formula, case, theory, remark, min. O-Hf bond distance [Å], d_max(O–Hf) [Å], d(O–Si_ads) [Å]
bare monoclinic-phase HfO2 (-111) substrate, "surface O atom (bonded to 2 Hf, and to Si of the adsorbate; 0.1 Å above the adsorbate-free surface's top heavy atom) beside reacted SiMe3F (split into C3H9Si (on O) and F (on Hf)), adsorption density 0.76 nm⁻²", r2SCAN+rVV10, other products may be lower, 2.15, 2.17, 1.67